[r2SCAN+D3] bischofite (MgCl2·6H2O): formation energy = -1.3 eV/atom; vs measured: formation enthalpy -2499 kJ/mol for MgCl2(H2O)6 (bischofite, 298 K)
[GGA-PBE] U3IrPt2Sn3 in P-6: formation energy = -0.5 eV/atom
[HSE] foordite (tin niobate): formation energy = -2.4 eV/atom
[r²SCAN] Ba2BN2H3 in P3m1: formation energy = -0.7 eV/atom